First-principles data

Compound & Theory & Remark & Result \\
\hline
the reaction MoO2Cl2* + SiH3* → MoO2Cl* + SiH3Cl* on Si-terminated tetragonal MoSi2(112) & harmonic transition-state theory on rev-vdW-DF2 & this method missed its lab check on barriers; the surface itself rearranges; only an estimate, as no saddle converged & log10 of the site-normalized backward rate constant in s⁻¹ at unit coverages, 300 °C -14.6 \\
the reaction Ru(C2H4)Cp(CO)2* → RuCp(CO)2* + C2H4* on Ru(10-11) & harmonic transition-state theory on r2SCAN+rVV10//rev-vdW-DF2 & the same calculation in rev-vdW-DF2 missed its lab check on barriers; DFT didn't follow the whole path & log10 of the site-normalized backward rate constant in s⁻¹ at unit coverages, 300 °C 7.0 \\
the reaction MoH((CH3)3CN)2Cl* → Mo((CH3)3CN)2Cl* + H* on Mo(110) & harmonic transition-state theory on rev-vdW-DF2 & this method missed its lab check on barriers & log10 of the site-normalized backward rate constant in s⁻¹ at unit coverages, 300 °C 11.3 \\
dissociation of adsorbed SiBrI$_{3}$ into SiBrI$_{2}$* and I* on Si-terminated C54 TiSi$_{2}$(111) & harmonic transition-state theory on RPBE//rev-vdW-DF2 & - & log10 of the site-normalized backward rate constant in s⁻¹ at unit coverages, 300 °C 1.3; log10 of the reactive uptake coefficient per gas-surface collision at T = 300 °C -10.7 \\